Calculated properties

Calculations on a $\mathrm{F_{O}}$-$\mathrm{S_{O}}$ pair in alpha-quartz SiO$_2$ (net spin 1 μB at charge 0 and 0 μB at charge -1, in a metastable form at charge -1) with HISS + one-dimensional multiphonon theory with HSE06 coupling (remark: one charge is never the lowest (negative U); one vibration describes it poorly; depends on where the coupling is taken; such values missed their lab check badly, and real capture can be far faster) yield a direct NMP electron capture cross section, 300 K, charge state 0 of 1.8e-14 cm².
Calculations on Hf on Al's site in wurtzite AlN (P63mc) (charge -1, spin 1, about Cs symmetry, nucleus: Al with 4 N at 1.87 to 1.91 Å, 3.35 Å from the atom with the most spin) with PBEsol on HSE06 geometries (remark: the ground state is unsure) yield a ²⁷Al quadrupolar coupling constant of -2.76 MHz and a net spin within the atom's Voronoi cell of 0.013 electrons.
Calculations on Fe lattice diffusion in face-centred cubic Al with r²SCAN (remark: this method missed its lab check) yield a Fe_Al–V_Al pair migration barrier of 1.33 eV and a migration barrier of the Fe interstitial or interstitialcy of 1.20 eV.
With r2SCAN+rVV10, we obtain for the SnSSe-over-HfSe$_2$ heterostructure (Se-Sn-S upward) with a top-layer displacement of 5/12 along the long cell diagonal relative to AbC CbA stacking (sites lettered from the bottom, anions in capitals, strained to a common lattice, AbC AcB is at 1/3) (remark: not checked against measurements) an E$_{tot}$ − E$_{tot}$(AbC AcB stacking) of 10.07 meV per unit cell, an interlayer distance between facing atomic planes of 3.222 Å and an electrostatic potential difference (vacuum above minus vacuum below) of -266.1 mV.
With r²SCAN, we obtain for an O atom (bonded to 2 Ga and 1 Zn; 3.06 Å from the defect) at interstitial H (charge -1; as H on metal; nearest metals Zn at 1.7 Å, Zn at 1.9 Å, Zn at 2.0 Å, Zn at 3.1 Å and Zn at 3.4 Å) in amorphous InGaZnO_x (In/Ga/Zn molar ratio 1/3/6) (remark: not checked against measurements; a learned potential made the glass; usually not the lowest form at this charge; includes a lasting rearrangement of the glass; without the cell's charged background, about 0.2 eV higher per unit of positive charge; with the core hole its sign may differ) an initial-state O 1s binding energy relative to the average for oxygen in the defect-free film of -0.10 eV and an initial-state chemical shift of the O 1s XPS binding energy from the same atom's defect-free value of -0.09 eV.
Calculations on the $\mathrm{Cl_{i}}$ defect in titanium silicide TiSi$_2$ (Cmcm, #63) (most stable site, Cl next to 4 Si and 3 Ti, host Si displaced off the lattice sites, Cl taken from Cl2 gas) with r2SCAN+rVV10 on rescaled r2SCAN geometries (remark: not checked against measurements) yield a solution energy without ZPE correction of 5.87 eV and a dissolution energy with r2SCAN zero-point correction of 5.93 eV.
With r²SCAN, we obtain for a Ga atom (bonded to 4 O; 2.37 Å from the defect) at interstitial H (charge -1; as a hydroxyl; nearest metals Ga at 2.4 Å, Ga at 2.5 Å, Ga at 2.5 Å, In at 2.9 Å and Ga at 3.2 Å) in a-InGaO (In:Ga = 1:2) (remark: not checked against measurements; a learned potential made the glass; metals trap two of the electrons, and in HSE06 such forms are almost never as stable as charge +1; without the cell's charged background, about 0.2 eV higher per unit of positive charge; with the core hole its sign may differ) an initial-state Ga 1s binding energy relative to the average for gallium in the defect-free film of -0.12 eV and an initial-state chemical shift of the Ga 1s XPS binding energy from the same atom's defect-free value of -0.12 eV.
With rev-vdW-DF2//r2SCAN+rVV10, we obtain for the etch step (*N)(*O)2Si(OH) + H2O(g) → (*N)(*O)Si(OH)2 + *OH (H2O breaking the Si-O back bond) on amorphous Si2N2O with 1.7 NH2, 3.4 OH and 3.4 NH per nm² (at the Si that starts bonded to O at 1.62, O at 1.63, O at 1.63 and N at 1.71 Å, whose 1.63 Å bond breaks, 1.18 nm² cell) (remark: not checked against measurements; its edge-sharing tetrahedra may be unusually reactive; one patch of a glass that a learned potential made; one site of one small amorphous model; the surface is metastable, as it has a lower form) a product energy minus the sum of the isolated reactant energies of 0.36 eV.
With RPBE-D3//r2SCAN+rVV10, we obtain for WCl$_5$ on the hydroxylated (111) surface of cubic bixbyite Y$_2$O$_3$, 3.1 bridging OH nm⁻² (coverage 0.52 per nm², reacted: split into WCl4 (on O and Y) and Cl (on Y), 1 W-Cl bond opened) (remark: not checked against measurements; other products may be lower) an adsorption energy with surface reaction, referenced to the gas-phase molecule (exothermic negative) of -4.44 eV.
Calculations on an O atom (of a hydroxyl; neighbours Zn at 1.96 Å (which has 4 O), Zn at 2.02 Å (4 O), Zn at 2.27 Å (4 O); H at 0.990 Å; 0.99 Å from the defect) at interstitial H (charge +1; as a hydroxyl; nearest metals Zn at 2.3 Å, Zn at 2.5 Å, Ga at 2.6 Å, Zn at 2.8 Å and Ga at 2.9 Å) in a-GaZnO (Ga:Zn = 1:2) with r2SCAN with a full core hole (remark: such values missed their lab check; a learned potential made the glass; includes a lasting rearrangement of the glass) yield a ΔE$_{onset}$ (O K-edge XAS, relative to the same atom without the defect) of 1.53 eV and an O K-edge absorption centroid shift relative to the same atom without the defect of 0.55 eV.
With ωB97M-V/SMD//B3LYP-D4, we obtain for TS3 for Si–O cleavage by H$_3$PO$_4$ in the SiO$_2$ cluster model SiF$_3$-OSi(OH)$_3$ in aqueous solution (2 further explicit waters, etchant at 1 mol/L, associative path; at this point: 2 H transfers) a Si–O(leaving group) Wiberg bond index of 0.44, an intrinsic atomic orbital partial charge on the central silicon atom of 1.94 e and a leaving-oxygen IAO charge of -0.94 e.
With GGA-PBEsol, we obtain for the band of the rock of CH3 bonded to N (the 3rd highest in wavenumber of 4 such; one mode per cell) at the reacting site after the step SiMe2(NMe2)2 → SiMe2(NMe2)* + NMe2* on Al$_2$O$_3$(0001) (α phase, bare surface) (1.4 nm² cell) (remark: such values missed their lab check in r2SCAN+rVV10; other bonds also changed, which the equation doesn't show; the product may have lower forms) a harmonic frequency ω of 1147 cm^-1.
With r²SCAN, we obtain for Li on Ga's site next to Li on Ga's site in β-Ga2O3 (C2/m) (charge 0, on the Ga site with 4 O at 1.84 to 1.87 Å) (remark: such values missed their lab check, which had only other elements) an initial-state Ga 2p BE shift vs. the perfect crystal (avg. of 4 atoms, 3.5 Å from defect center) of 0.45 eV and an initial-state Ga 2p BE shift vs. the perfect crystal (avg. of 2 atoms, 4.1 Å from defect center) of -0.21 eV.
With CCSD(T)//ωB97X-D3(BJ), we obtain for the gas-phase dissociative ionization e⁻ + SeH(NMe2) → SeH + NMe2⁺ (rearranged) + 2 e⁻ (remark: not checked against measurements) a 0 K thermochemical threshold energy of 7.79 eV.
With r²SCAN, we obtain for Re diffusion along the (11-22)[1-100] symmetric tilt grain boundary in hcp Ru (remark: this method missed its lab check) a migration energy of the Re–vacancy pair on Ru sites along [1$\bar{1}$00] of 2.19 eV and a migration energy of the Re–vacancy pair on Ru sites along [11$\bar{2}$$\bar{3}$] of 1.27 eV.
Calculations on the band of the bend of OH bonded to two Hf (the highest in wavenumber of 5 such; one mode per cell) at the reacting site after the step O-H* + (O)2HfCl2* → (O)3HfCl* + HCl (earlier: HfCl4 binds at O-H and loses Cl as HCl, then the grafted group loses Cl as HCl to another O-H; one surface proton had also moved) on hydroxylated m-HfO$_2$(001) with 7.6 bridging OH/nm² (1.1 nm² cell) with rev-vdW-DF2 (remark: not checked against measurements; the product may have lower forms) yield an infrared intensity per cell for polarization perpendicular to the surface of 0.0 km/mol.
With PBEsol on r2SCAN+rVV10 geometries, we obtain for a freestanding ZrO$_2$ membrane with (101) faces and 6 cation layers, derived from the tetragonal P42/nmc polymorph (indexed on a 3.6 × 3.6 × 5.2 Å cell, bare, doped with 1 Nb for Zr and 1 N for O per 45 Å² cell, dopants in the second cation layer) (remark: the same calculation in r2SCAN+rVV10 missed its lab check) a segregation energy from the film center, negative if favorable of -0.155 eV per Nb.
With r2SCAN on r2SCAN+rVV10 geometries, we obtain for an N atom (in C6H17HfN2O; bonded to 2 C and Hf; accepting an H bond from O; one of 2 alike) of the adsorbed product of the step O-Hf(NEtMe)3* + H2O → O-Hf(NEtMe)2(OH)* + HNEtMe (earlier: Hf(NEtMe)4 binds at O-H and loses NEtMe as HNEtMe) on hydroxylated hexagonal La2O3(0001), with 10.0 OH per nm² (coverage 0.83 per nm²) (remark: one of several forms of this termination; the surface is metastable, as it has a lower form; the product may have lower forms; a little less sure, as it converged slowly) an atoms-in-molecules (AIM) charge on N with the core vacancy present and its charge counted of -1.21 e and a number of electrons gained by the adsorbate on core-hole formation from Bader analysis, which overestimates the charge transfer of 0.18.
With rev-vdW-DF2//r2SCAN+rVV10, we obtain for the reaction N2H4 → NH2* + NH2* (dissociative adsorption) on pristine Cu(110) surface (1.08 nm² cell) (remark: r2SCAN+rVV10 missed its lab check on barriers; a structure isn't fully relaxed) a transition-state energy relative to the adsorbed state of 0.78 eV, a saddle-point energy relative to the separated reactants of -0.46 eV and an activation energy for the back reaction of 2.35 eV.
With HISS, we obtain for a Ga vacancy near the interface of SiO$_2$ on the polar faces of GaN (0.6 Å into the GaN from interface 1, the Ga face, (0001), of GaN against SiO2, at a site bonded to 3 N + 1 O) (remark: one site in one model; a nearby site is lower; a lower state of another sort isn't counted; includes a wider rearrangement of the stack; the carrier is trapped on other atoms nearby; the same calculation in HSE06 missed its lab check) a U_eff (q = 0) of -0.44 eV and a U_eff (q = -1) of -0.56 eV.
Calculations on an antiparallel bilayer of HfS2 on GaS sliding from AbbA BaC to AbbA CbA stacking (sites lettered from the bottom, anions in capitals, strained to a common lattice) with optB86b-vdW (remark: not checked against measurements) yield a peak interlayer shear stress (out of AbbA CbA stacking) of 408 MPa.
Calculations on wurtzite GaN with Zn on 16.7% of the cation sites and Ti on 16.7% of the cation sites ((0001) film at 0% biaxial strain, one quasi-random Ga32Zn8Ti8N48 cell, uniform polarization reversal through the layered hexagonal structure) with r2SCAN+rVV10 (remark: this method missed its lab check; real films switch at far lower fields) yield an E$_c$,int from the path's maximum slope, forward direction of 32.3 MV/cm and an intrinsic coercive field from max. dE/dP along the path, backward switching of 32.1 MV/cm.
Calculations on a $\mathrm{F_{O}}$-$\mathrm{Sr_{Hf}}$ pair in hafnium zirconium oxide HfZrO$_4$ (Pc, #7) (polar orthorhombic phase, Hf and Zr in alternate (001) planes, charge 0, spin 1/2, on the O site with 2 Hf and 1 Zr at a mean 2.11 Å, about C1 symmetry, nucleus: Zr with 7 O at 2.06 to 2.21 Å, 3.18 Å from the atom with the most spin) with PBEsol on HSE06 geometries (remark: this charge is never the stable one; the defect's images may have set the spin's place; the isotropic part lacks core polarization) yield a ⁹¹Zr dipolar hyperfine term T (A∥ = a$_{iso}$ + 2T) of 0.28 MHz.
Calculations on rock salt AlN with Li on 2.08% of the cation sites and Hf on 4.17% of the cation sites (stress-free, one quasi-random Al45Hf2LiN48 cell) with r2SCAN+rVV10 yield an effective number of nearest neighbors of Al of 5.9, a mean bond length of aluminum atoms of 2.024 Å, an effective number of nearest neighbors of Li of 6.0, a mean bond length of lithium atoms of 2.123 Å, an effective number of nearest neighbors of Hf of 5.9 and a mean bond length of hafnium atoms of 2.114 Å.